Co₄Ga₃Ge (cobalt gallium germanide) (space group Im3̄m, no. 229)
functional: r2SCAN
ΔEf: -0.12 eV atom⁻¹

MgGa2GeN4 (space group I-42m)
functional: HSE06
computed lowest direct bandgap: 3.40 eV

MgNi₂O₃ (magnesium nickel oxide) (space group Immm, no. 71)
functional: r2SCAN
net magnetic moment μ: 0.00 Bohr magnetons per atom

B1 BaS
functional: r2SCAN+rVV10
mass density: 4.31 g/cm3
decomposition energy ΔEd (compound minus competing phases): -327 meV atom⁻¹
cohesive energy of the solid: 5.10 eV atom⁻¹
measured: density = 4.25 g/cm³ (cubic, 298 K), cohesive energy = 4.7 eV per atom (from formation heats)

Mg₂GeSiN₄ (space group Pc, no. 7)
functional: HSE06
volume per atom: 11.1 Å³/atom

AlSiSe (space group R3̄m, no. 166)
functional: derived from r2SCAN and from AFQMC on cohesion (with the RPA's size correction)
cohesive energy per unit volume (AFQMC): 0.1768 eV/Å³

Rb3GaF6 (space group Fm-3m)
functional: r2SCAN+rVV10
K0: 43 GPa

Cs4SiS4 (space group P42/nmc)
functional: a photovoltaic cell's simulation (drift-diffusion, with HSE06's gap and AMSET on r2SCAN's bands)
power conversion efficiency under 405 nm laser illumination: 0.00 %

Mn₆Fe₇ intermetallic (space group C2/m, no. 12), (101̄)-oriented surface
functional: r2SCAN
electron work function: 4.00 eV

scheelite-type VYO₄ (space group I4₁/a, no. 88)
functional: HSE06
computed lowest direct bandgap: 4.40 eV
measured: VYO4 (I41/amd): optical gap = 4.0 eV (absorption edge, approximate)

V₃MoO₆ (vanadium molybdenum oxide) (space group R32, no. 155)
functional: HSE06
computed lowest direct bandgap: 0.80 eV

Li₆MgI₈ (lithium magnesium iodide) (space group Fm3̄m, no. 225), (210)-oriented surface
functional: r2SCAN
γ_surf: 0.18 J m⁻²